Simulation summary

With DFT-LDA, we obtain for KRbLaYTe$_{2}$S$_{2}$ (space group P2/m) (remark: doubtful: the cell and its end members may not have kept one structure) a mixing enthalpy with respect to P2/m KRbLaYTe$_{4}$ and P2/m KRbLaYS$_{4}$ of 41.00 meV per atom.